{"formula": "KTbTeSe", "sg": "R3m, no. 160", "xc": "r2SCAN+rVV10", "mean atomic volume [A^3/atom]": 31.7}
{"formula": "V5W11", "sg": "P4/mmm, no. 123", "xc": "DFT (r2SCAN)", "imaginary part of the interband dielectric function at 3 eV": 21, "imaginary part of the interband dielectric function at 5 eV": 23}
{"formula": "VRuIr2", "sg": "Ama2, no. 40", "xc": "DFT (r2SCAN)", "V 3d projected DOS at the Fermi level (states/eV per V atom)": 0.69, "Ru 4d projected DOS at the Fermi level (states/eV per Ru atom)": 0.98, "Ir 5d projected DOS at the Fermi level (states/eV per Ir atom)": 0.49}
{"formula": "WNi6Zn", "sg": "P4/mmm, no. 123", "xc": "DFT (r2SCAN)", "W 5d projected DOS at the Fermi level (states/eV per W atom)": 0.28, "Ni 3d projected DOS at the Fermi level (states/eV per Ni atom)": 0.10, "Zn 3d projected DOS at the Fermi level (states/eV per Zn atom)": 0.001}
{"formula": "BaSrIrGe", "sg": "R3m, no. 160", "xc": "r2SCAN+rVV10", "remark": "metallic, and in good metals electrons carry most of the heat", "bulk/shear modulus ratio": 3.12, "longitudinal elastic wave velocity (vl) [km/s]": 2.57, "transverse speed of sound [km/s]": 1.22, "average sound speed v_avg [km/s]": 1.37, "θD [K]": 125, "minimum lattice thermal conductivity κ_min [W m⁻¹ K⁻¹]": 0.26}
{"formula": "CuBeP", "sg": "P4/nmm", "xc": "hybrid DFT (HSE06)", "calculated direct band gap [eV]": 1.62, "calculated energy gap including spin-orbit interaction [eV]": 1.26}
{"formula": "Mg30MnVO32", "sg": "P4/mmm, no. 123", "xc": "r2SCAN+U", "electron density-of-states effective mass [m₀]": 0.27, "CB effective density of states at 300 K [per cm³]": 3.5e+18, "gap to the next-higher conduction band in the same spin channel [eV]": 0.88, "exchange splitting between the conduction band minima of the two spin channels [eV]": 0.04, "hole DOS effective mass [m₀]": 22, "effective valence band density of states (300 K) [per cm³]": 2.7e+21}
{"formula": "Y2PtSn2", "sg": "C2/m", "xc": "DFT (r2SCAN)", "d ln μ/d ln V of the magnetic moment μ": 4.45, "hydrostatic bulk modulus [GPa]": 88.6}